DFT results

| compound | space group | functional | result | experiment |
|---|---|---|---|---|
| monoclinic C3 K1 N3 O4 | P2₁/m | r2SCAN | ρ 1.92 g/cc; signed distance to the hull of all other phases (positive above) 505 meV per atom; E_coh per atom 4.98 eV/atom | - |
| tetragonal K1 P2 Rh2 | I4/mmm | r2SCAN | ρ 5.10 g/cc; signed distance to the hull of all other phases (positive above) -100 meV per atom; E_coh per atom 4.55 eV/atom; N(EF) 0.27 per eV per atom | - |
| Ca3Al2TiSi3O13F2 | Cc | r2SCAN | ρ 3.46 g/cc; signed distance to the hull of all other phases (positive above) 0 meV per atom; E_coh per atom 6.35 eV/atom | - |
| orthorhombic Dy2 Si4 Th1 | Immm | r2SCAN | ρ 7.56 g/cc; signed distance to the hull of all other phases (positive above) -19 meV per atom; N(EF) 0.37 per eV per atom | - |
| tetragonal Mg2 Ni1 Sc2 | I4/mmm | r2SCAN+rVV10 | ρ 3.29 g/cc; signed distance to the hull of all other phases (positive above) -4 meV per atom; E_coh per atom 3.61 eV/atom; N(EF) 0.46 per eV per atom | - |
| rhombohedral Ge1 O56 Pt15 Sc16 | R3̄m | r2SCAN | ρ 8.03 g/cc; signed distance to the hull of all other phases (positive above) 3 meV per atom; E_coh per atom 5.74 eV/atom | - |
| orthorhombic Bi2 Ga4 O9 | Pbam | r2SCAN | ρ 7.14 g/cc; signed distance to the hull of all other phases (positive above) -21 meV per atom; E_coh per atom 4.61 eV/atom | - |
| monoclinic S3 Sn4 Te1 | Pm | optB86b-vdW | ρ 5.43 g/cc; signed distance to the hull of all other phases (positive above) 38 meV per atom | - |
| tetragonal Co1 Ge2 Mn1 Pr1 | I4̄m2 | r2SCAN | ρ 7.40 g/cc; signed distance to the hull of all other phases (positive above) 10 meV per atom; N(EF) 0.11 per eV per atom | - |
| triclinic Ba6 Nb5 S17 | P1 | r2SCAN | ρ 4.32 g/cc; signed distance to the hull of all other phases (positive above) 32 meV per atom; E_coh per atom 5.11 eV/atom | - |
| monoclinic Ag4 P2 S7 | C2/c | r2SCAN | ρ 4.28 g/cc; signed distance to the hull of all other phases (positive above) -2 meV per atom; E_coh per atom 3.24 eV/atom | density = 4.36 g/cm³ (monoclinic, X-ray density, X-ray diffraction) |
| perovskite InCrO₃ | - | r2SCAN | ρ 6.80 g/cc; signed distance to the hull of all other phases (positive above) 44 meV per atom; E_coh per atom 4.97 eV/atom | - |
| hexagonal Sb4 Zr5 | P6₃/mcm | r2SCAN+rVV10 | ρ 7.90 g/cc; E_coh per atom 5.37 eV/atom; N(EF) 0.689 per eV per atom | - |
| tetragonal Ag2 Be1 Si1 Te4 | I4̄2m | r2SCAN | ρ 5.61 g/cc; E_coh per atom 3.05 eV/atom | - |
| triclinic Ca7 O48 Sb1 Si8 Te8 | P1 | r2SCANh | ρ 4.72 g/cc; signed distance to the hull of all other phases (positive above) 70 meV per atom | - |
| PrTiN2 | R-3m | r2SCAN | ρ 7.00 g/cc; signed distance to the hull of all other phases (positive above) 206 meV per atom; N(EF) 0.31 per eV per atom | - |
| tetragonal Ag1 Al1 Te4 Zn2 | I4̄ | r2SCAN+rVV10 | ρ 5.51 g/cc; signed distance to the hull of all other phases (positive above) 12 meV per atom; E_coh per atom 2.97 eV/atom | - |
| hexagonal Na2 O3 Re1 | P6₃/mcm | r2SCAN | ρ 5.76 g/cc; signed distance to the hull of all other phases (positive above) -51 meV per atom; E_coh per atom 4.88 eV/atom | - |
| tetragonal Ga24 Nb7 Pb1 | P4/mmm | r2SCAN | ρ 8.03 g/cc; signed distance to the hull of all other phases (positive above) 114 meV per atom; E_coh per atom 3.82 eV/atom; N(EF) 0.24 per eV per atom | - |
| spinel Mg₂GeO₄ | - | r2SCAN+rVV10 | ρ 4.41 g/cc; signed distance to the hull of all other phases (positive above) -21 meV per atom; E_coh per atom 5.35 eV/atom | density = 4.389 g/cm³ (spinel, single crystal, 298 K) |
| hexagonal C1 Sb1 Sc2 | P6₃/mmc | r2SCAN | ρ 5.16 g/cc; signed distance to the hull of all other phases (positive above) 5 meV per atom; E_coh per atom 5.43 eV/atom; N(EF) 0.27 per eV per atom | - |
| monoclinic S1 Te2 Zn3 | Cc | r2SCAN+rVV10 | ρ 5.38 g/cc; signed distance to the hull of all other phases (positive above) 33 meV per atom; E_coh per atom 2.84 eV/atom | - |
| monoclinic As1 Fe1 Te1 | P2₁/c | r2SCANh | ρ 8.06 g/cc | density = 7.98 g/cm³ (arsenopyrite type, 298 K, X-ray density) |
| orthorhombic Ba1 Ga2 Sb2 | Pnma | r2SCAN+rVV10 | ρ 5.94 g/cc; signed distance to the hull of all other phases (positive above) -40 meV per atom; E_coh per atom 3.44 eV/atom | density = 5.95 g/cm³ (orthorhombic, calculated from X-ray cell) |